r2SCAN meta-GGA predicts that weberite-type Ag2MgGaF7 has a ΔE_f of -2.56 eV/atom.

r2SCAN+rVV10 gives Sc2FeSi2 [No. 12] a K_0 of 112 GPa.

HSE06 hybrid DFT gives Bi16O16(CO3)(SO3)7 [No. 1] a computed lowest direct bandgap of 3.67 eV, a computed band gap including spin-orbit coupling of 2.99 eV, a ρ_calc of 7.51 g/cm^3 and an energy above the convex hull of competing phases of 69 meV/atom.

r2SCAN meta-GGA gives ErCo2In [No. 51] (remark: 4f moments left out; the magnetic order is undecided) a site magnetic moment (max.) of 1.89 μ_B, a saturation magnetization of 0.00 T, an abs((N_↑ − N_↓)/(N_↑ + N_↓)) at E_F of 0.00 % and an energy gain of the FM state over the most stable alternative spin configuration of -2 meV per magnetic atom.